[SCAN] K2TaBr6 (Fm-3m): density of states within about 0.2 eV of the Fermi level = 0.968 states/eV per atom
[HSE06] NbLi7 (Fm-3m) (remark: doubtful: the cell is unstable against strain in DFT): elastic constant C11 = -1.51 GPa, elastic constant C12 = 37.92 GPa, elastic constant C44 = 12.20 GPa
[PBEsol] FeCoPdNi (P2/m), +0.5% biaxial strain in the (001) plane: density of states within about 0.2 eV of the Fermi level = 0.932 states/eV per atom, mean Fermi velocity = 3.159 10⁵ m/s, spin polarisation near the Fermi level = -67.86 %, largest spin moment on one atom = 2.810 μB, energy relative to the unstrained cell = 0.744 meV/atom, mean in-plane stress, positive in tension = 2.233 GPa
[r2SCAN] Hf3ZrO8 (P-4m2), -2% biaxial strain parallel to (001): computed band gap = 5.09 eV
[HSE03] Rb3VTe4 (I-43m): volume = 43.1 Å³ per atom
[r2SCAN] Ca5In4Al (P4/mmm): density of states within about 0.2 eV of the Fermi level = 0.419 states/eV per atom, shear modulus (Hill average) = 22.29 GPa, Young's modulus (Hill average) = 55.97 GPa, elastic constant C11 = 49.77 GPa, elastic constant C12 = 32.94 GPa, elastic constant C13 = 32.48 GPa
[HSE06] Mg2Pb3SSe4 (R3m): computed smallest direct gap = 1.610 eV
[PBEsol] C4H7I2NS2 (Cc), under uniaxial strain of +2.4% in the [010] direction (remark: without LO-TO splitting): highest zone-center phonon = 3053 cm⁻¹
[r2SCAN] WV3O8 (Cmmm), +1% biaxial strain parallel to (001): magnetic moment = 0.42 μB per atom
[r2SCAN] PtIrGeSi (Pm), -1.5% biaxial strain parallel to (010): lattice constant a = 5.452 Å, lattice constant b = 3.657 Å, lattice constant c = 6.042 Å, density = 13.45 g/cm³, mean distance to the nearest neighbour = 2.431 Å, shortest distance from Pt to its first shell of neighbours = 2.419 Å
[PBEsol] Ti4VAl3 (I4/mmm), constrained to the Ti4VGa3 lattice: shear modulus (Hill average) = 55.29 GPa, Young's modulus (Hill average) = 147.2 GPa, elastic constant C11 = 258.8 GPa, elastic constant C12 = 41.36 GPa, elastic constant C13 = 136.3 GPa, elastic constant C33 = 164.6 GPa
[PBEsol] Ru4IrCoSi2 (P-4m2): density = 11.32 g/cm³, mean distance to the nearest neighbour = 2.463 Å, lattice constant a = 4.421 Å, lattice constant c = 5.341 Å, mean distance from the Ru site to its first shell of neighbours = 2.700 Å